First-principles data

Q: What does r2SCAN meta-GGA give for an As-for-Se substitution in zinc-blende ZnSe (charge -1) (remark: such values missed their lab check, which had only other elements)?
A: The initial-state EB(defective) − EB(pristine) for Zn 2p, averaged over 4 atoms 2.4 Å from the defect center is -0.67 eV and the initial-state EB(defective) − EB(pristine) for Se 3d, averaged over 11 atoms 4.0 Å from the defect center is -0.39 eV.

Task: estimate the DD-PBE0 on HSE06 geometries result for a Ga-on-As antisite defect paired with a H interstitial defect in zinc-blende gallium arsenide in F4̄3m, #216 (charge 0, spin 1/2, about Cs symmetry, nucleus: Ga with 1 H at 1.69 Å and 3 Ga at 2.37 to 2.57 Å, part of the defect and with the most spin) (remark: the isotropic part lacks core polarization).
Answer: A_iso(⁶⁹Ga) -41.5 MHz and Ga-69 dipolar hyperfine constant A_dip (A∥ = A_iso + 2A_dip) 68.1 MHz

Q: What does PBE0-D3(BJ)//ωB97X-D3(BJ) give for the gas-phase dissociative electron attachment e⁻ + V(OH)(OEt)3 → V(OH)(OEt)2⁻ + OEt (remark: not checked against measurements; a structure keeps a stray imaginary mode)?
A: The 0 K thermochemical threshold energy is 2.52 eV.

Task: estimate the DFT-LDA result for a bilayer of α-In2Se3-type In2S3 (fourfold side up) on α-In2Se3-type In2S3 (fourfold side down) in AbBcA AcBbA stacking (under a vertical pressure of 4 GPa, sites lettered from the bottom, anions in capitals) (remark: not checked against measurements; a layer's own planes slip at some shifts, so it may keep its form only by symmetry).
Answer: energy (enthalpy) relative to AbBcA BaCcB stacking 341.51 meV per unit cell and vertical separation between the closest atomic planes of neighboring layers 3.175 Å

Task: estimate the RPBE on rescaled r2SCAN geometries result for an extra F atom in amorphous Ta2N (in one cell, at the highest saddle of the easiest endless path, with nearby atoms Ta 2.00, Ta 2.18, N 2.23, Ta 2.39, Ta 2.43 Å away, without zero-point energy) (remark: not checked against measurements; a site's energy may be too low, if the glass itself settled; a most stable site has a host atom moved to another place, and a lower one may have been missed; for H in metallic glasses such barriers are mostly above the measured ones; a learned potential made the glass).
Answer: diffusion barrier 2.56 eV

Task: estimate the rev-vdW-DF2 on r2SCAN+rVV10 geometries result for the reaction Hf-O + CH3OH → Hf-OCH3 + H-O of one molecule with one Hf-O bond in a-HfSiO₄ (at one 2 Å bond picked for a low transition state, with the attacked Hf bonded to 6 O, and the leaving O to 1 Si and 1 Hf at an angle of 164° to the bond) (remark: barely checked against measurements; a learned potential made the glass; other bonds change too; probably about 0.2 eV too low, to judge by coupled cluster on molecules; the search is unsure in glasses with a metal; includes the molecule's move from another atom, where it may react more easily).
Answer: transition-state energy above the molecule's lowest state beside the bond 0.34 eV

Q: What does r2SCAN-D4/SMD//B3LYP-D4 give for the aqueous reaction HF + ZrF3(NH2) → NH3 + ZrF4 (undissociated molecules at 1 mol/L in pure water, no explicit solvent) (remark: checked against only a few measurements; the continuum hydrates HF too weakly)?
A: The reaction free energy at 25 °C is -118.5 kJ/mol.

Task: estimate the r2SCAN meta-GGA result for a Zn atom (neighbours O at 1.90 and 1.92 Å; H at 1.60 Å; nearest metal Zn at 2.98 Å; 1.6 Å from the defect) at an O vacancy with one H 3.0 Å away (charge -1; as H on metal; the missing O was bonded to 1 In and 2 Zn; the metals nearest to the vacant site are In at 1.5 Å, Zn at 1.7 Å, Zn at 2.6 Å, Ga at 3.1 Å and Zn at 3.1 Å) in amorphous InGaZnO_x (In/Ga/Zn molar ratio 1/1/4) (remark: such values missed their lab check; a learned potential made the glass; metals trap two of the electrons, and in HSE06 such forms are almost never as stable as charge +1).
Answer: ⁶⁷Zn quadrupolar coupling constant C_Q 50.2 MHz and quadrupole asymmetry parameter η 0.21